With r2SCAN+rVV10, we obtain for the (001) surface of α-PbO2-type (Pbcn) TiO2 (Δμ_H2O = -1.5 eV relative to a free H2O molecule at 0 K, lowest-energy termination found) (remark: not checked against measurements) a surface energy of 1.55 J/m² and a water coverage of 0 H2O per nm².